Simulation summary

crystal, space group, case, functional, electronic DOS in a window of about ±0.4 eV centered on the Fermi energy [states/eV per atom], maximum local spin moment [μ_B]
Mg1 Ni1 Pt2, P4/mmm, in the ferromagnetic phase, DFT-LDA, 0.976, 0.000